| Formula | Space group | Case | Theory | Remark | Result |
|---|---|---|---|---|---|
| gas-phase reaction Co(iPrCp)2 → Co(iPrCp) + iPrCp | - | - | a collision-limit estimate on ωB97M-V//PBE0-D3(BJ) | not checked against measurements; a ground state's spin is unsure | log10 of the upper-bound first-order rate constant (s⁻¹) in the high-pressure limit at 200 °C -17.4; log10 of the upper-bound first-order rate constant (s⁻¹) in the high-pressure limit at 300 °C -10.6; log10 of the upper-bound first-order rate constant (s⁻¹) in the high-pressure limit at 400 °C -5.8 |
| Σ3 (552)/(112)[11̄0] asymmetric tilt grain boundary in fcc Ir | - | - | r²SCAN | - | largest cavity radius, center to nearest nucleus 2.08 Å |
| clean (100) facet of TiN | - | ordered monolayer of the amine C8H19N (R-NH2 → RNH2*, R = octyl), 2-molecule cell, 3.2 molecules/nm² | optB88-vdW on rev-vdW-DF2 geometries | this kind of calculation missed its lab check; such changes were mostly too negative; noisy by about 0.05 eV | work-function modification Δϕ due to the coating -1.44 eV |
| amorphous InZnO_x (In/Zn = 1/1) | - | Zn atom (bonded to 5 O at 1.93 to 2.24 Å), undefected host, quenched structure no. 3 | LAK on r²SCAN geometries | such values missed their lab check; a learned potential made the glass | ⁶⁷Zn NMR quadrupolar coupling parameter C_Q -15.9 MHz |
| TaB₂ | P6/mmm | vacancy-mediated copper diffusion, substitutional on the Ta site, paired with V_Ta | PBEsol on r²SCAN geometries | the same calculation in r2SCAN missed its lab check | activation energy of diffusion at a fixed vacancy concentration 5.39 eV |
| SiH₂F₂ adsorbate on a Mo/Si-terminated (110) slab of tetragonal MoSi₂ | - | - | optB88-vdW//rev-vdW-DF2 | the same calculation in rev-vdW-DF2 missed its lab check | adsorption energy (negative values indicate binding) -1.14 eV; formation energy taking HF(g), SiH₄(g) and H₂(g) as reference states -3.72 eV |
| interstitial O in amorphous InGaZnO4 | - | at a site where it rests at charge 0 as a peroxide ion, with O bonded to Ga at 2.05 Å, and O bonded to In at 2.15 Å, In at 2.21 Å, In at 2.65 Å, Fermi level at the conduction band minimum, against ½O2 | HSE | a learned potential made the glass; not checked against measurements, and a related check on crystals missed; a single hole may be bound too weakly; one site in one model | defect formation energy, q = -1 0.61 eV |
| gas-phase dissociative ionization e⁻ + HfCp2(OMe) → HfCp2⁺ + OCH3 + 2 e⁻ | - | - | PBE0-D3(BJ)//ωB97X-D3(BJ) | not checked against measurements | E_th (thermochemical, 0 K) 10.13 eV |
| the reaction Mo(CO)2(NO)* → Mo(CO)(NO)* + CO* on Mo(111) | - | - | harmonic transition-state theory on rev-vdW-DF2 | this method missed its lab check on barriers; further bonds break past the saddle | log10 of the forward rate coefficient in s⁻¹ at 200 °C 12.2; log10 of the forward rate coefficient in s⁻¹ at 300 °C 12.4; log10 of the forward rate coefficient in s⁻¹ at 400 °C 12.4; base-10 logarithm of the per-site reverse rate constant in s⁻¹ at 300 °C and unit coverages 11.2 |
| formation of W(SiH₂Cl)Cl(CO)₅ from W(CO)₅ and SiH₂Cl₂ by gas-phase oxidative addition | - | - | ωB97X-D3(BJ) | - | Hirshfeld partial charge on W in the reaction product 0.07 e |
| baddeleyite-type HfO₂ | - | molybdenum at an interstitial site, lowest-energy structure taken separately for each charge | HSE | the supercell may bias an open shell's anisotropy; not checked against measurements | dE_f/dε_∥ ((001) biaxial strain, tension positive, charge state +1, E_F = E_VBM) -77 meV/%; dE^f/dε under [100] uniaxial tension, charge state +1, E_F = E_V -73 meV/% |
| interstitial N in a stack of amorphous Al2O3 between Mo(110) electrodes with 6.2 more O per nm² | - | 1.3 Å from the electrode's outer plane at interface 1, 8.9×10¹³ per cm² | HSE | one site in one model; the defect moves or rebonds away from this site | electrons donated by the defect to the electrode (Bader) -1.19; q_B(N), the net Bader charge -1.58 e |
| wurtzite BeO | - | oxygen monovacancy, charge -2, atom: O with 3 Be at 1.54 to 1.60 Å, 2.9 Å from the defect | PBEsol ΔSCF on r²SCAN geometries | such values missed their lab check | ΔBE(O 1s) vs. defect-free bulk -2.67 eV |
| reaction TiBr* + H* → Ti* + HBr* on Al-terminated γ-TiAl(110) | - | - | rev-vdW-DF2 | this method puts whole depositions too far uphill | ΔE of reaction with adsorbates at infinite separation 2.58 eV |
| β-Si3N4(0001) with 6.0 NH2 and 6.0 NH per nm² | - | band of the symmetric N-H stretch of weakly hydrogen-bonded NH2 bonded to Si (one mode per cell) at the reacting site after the step N-H* + SiMe3Cl → N-SiMe2Cl* + CH4, 1.5 nm² cell | rev-vdW-DF2 | such values missed their lab check in r2SCAN+rVV10; the product may have lower forms | harmonic frequency 3380 1/cm |
| SiOCH, modeled as methylated amorphous SiO₂ with 2.8 Si-CH₃ and 1.4 OH per nm² | - | bis(2,4-dimethylpentadienyl)ruthenium adsorbed on a full inhibitor layer of bis(dimethylamino)dimethylsilane (bound by SiMe2(NMe2)2 + H* → SiC4H12N* + C2H7N; 0.7 per nm²), 1.45 nm² surface unit cell, gas-phase pressure of 10 Pa | transition-state theory on HSE06-D3(BJ)//r²SCAN+rVV10 | not checked against measurements; one patch of a glass that a learned potential made; the slab may have a lower form; with estimated vibrations | log10 of the fractional coverage of physisorbed or chemisorbed intact molecules in equilibrium with the gas at 250 °C, not counting reactions -8.1 |